DFT results

Task: estimate the vdW-DF3-opt2 result for Heusler TiCu2Al.
Answer: calculated Eg 0.00 eV

Q: What does r2SCAN give for Pb2Ge3C [Imm2, orthorhombic]?
A: The calculated Eg is 0.00 eV.